Calculated properties

Calculations on V_O with added H near the a-Al2O3/a-InGaZn4O7 interface (a-Al2O3 side of interface 1, d = 1.9 Å) with HSE06 hybrid DFT (remark: one site in one model; a lower structure may be missing; the passivant doesn't stay bonded at the defect; not checked against measurements) yield a H binding energy relative to interstitial H 4.5 Å into a-Al2O3, positive if bound, EF at the VBM of a-InGaZn4O7 of -0.45 eV, an Eb (positive if bound) vs. interstitial H 4.5 Å into amorphous Al2O3, EF at mid-gap of amorphous InGaZn4O7 of -0.45 eV and an EB, positive when bound, relative to interstitial H 4.5 Å deep in amorphous Al2O3, EF = E_CBM of amorphous InGaZn4O7 of -0.45 eV.